Computed values

We ran r²SCAN ΔSCF on r²SCAN+rVV10 geometries on a surface Ru atom (bonded to H, O and 9 Ru; 1.1 Å below the adsorbate-free surface's top heavy atom; one of 4 alike) beside the adsorbed product of the step H2 → H* + H* (H2 dissociates at a bond to H) on Ru(0001) slab with an ordered (2×2) overlayer of O adatoms in threefold hcp positions (¼ monolayer) (coverage 0.99 per nm²) (remark: the product may have lower forms) and found that its Ru 3d5/2 binding energy (referenced to the Fermi level, calibrated to one measured line) is 280.09 eV, its Ru 3d5/2 BE shift from the substrate signal is 0.10 eV, its Ru 3d5/2 XPS shift due to initial-state effects, measured from the substrate's own peak is 0.16 eV and its final-state contribution to the Ru 3d5/2 core-level shift relative to the substrate peak is -0.06 eV.